First-principles data

PBEsol gives a neutral vacant Cd site (VCd) (site 6 of 8) in ordered CdS0.125Se0.875 (P3m1, trigonal) (supercell of 48 atoms) (remark: doubtful: the moment doesn't fit the electron count, so bands are partly filled on this k-mesh) a net magnetic moment of the simulation cell (spin only) of 0.801 Bohr magnetons and a largest on-site spin moment of 0.093 Bohr magnetons.

PBEsol+DMFT gives LiSr2RuO6 (Fm-3m, cubic) a max. long-lived d moment (PM state) of 0.419 Bohr magnetons and a largest instantaneous d-shell magnetic moment of 1.744 Bohr magnetons.

PBEsol gives Au substituting for Ca in K2NiF4-type Ca2SiO4 (I4/mmm) (1 in 10) a net magnetic moment of the simulation cell (spin only) of 0.999 Bohr magnetons and a largest on-site spin moment of 0.381 Bohr magnetons.

HSE06 predicts that B substituting for Zn in orthorhombic ZnSiN2 (Pna21) (1 in 8) has a lattice parameter a of 5.209 angstrom, a b-axis lattice constant of 6.157 angstrom, a cell parameter along the c axis of 4.963 angstrom, a mean dopant–neighbour distance over the 4 closest atoms of 1.669 angstrom and an atomic volume change ΔΩ/Ω0 of -3.383 %.

PBEsol gives the (10-11) surface of CoSb2O6 (P-31m) (9.4 Å film) (remark: not the ground state) a largest on-site spin moment of 2.625 Bohr magnetons.

PBEsol predicts that the VN(110) surface (I41md, tetragonal) (4.7-Å-thick slab) has an EA of 3.26 eV.

HSE06 gives a neutral Pt-on-Sc antisite (PtSc) in ScPt2Zn (I4/mmm, tetragonal) (32-atom cell, chemical potentials of the pure elements) (remark: doubtful: it includes the strain energy of another functional's geometry) a formation enthalpy of 2.02 eV.

r2SCAN+SOC predicts that the TiPtCuAl(110) surface (F-43m, cubic) (6.5-Å-thick slab) has an E_surf of 1.82 J/m^2.

MACE-MPA-0 (machine-learned potential) gives Rh2CoCu2Al5 (Amm2, orthorhombic) a lowest optical-branch frequency at the BZ center (negative for an imaginary mode) of 49.95 1/cm.

EAM (force field) predicts that the CoPd2Ni5(001) surface (Immm, orthorhombic) (15.0-Å-thick slab) has an E_surf of 2.24 J/m^2.

SevenNet-0 (machine-learned potential) predicts that Mn2ZrWO8 (Cmmm, orthorhombic) (remark: not the ground state; without LO-TO splitting) has a highest optical phonon frequency at Γ of 764 1/cm.

r2SCAN gives SrAuAs (P-6m2) an average volume per atom of 24.8 A^3/atom.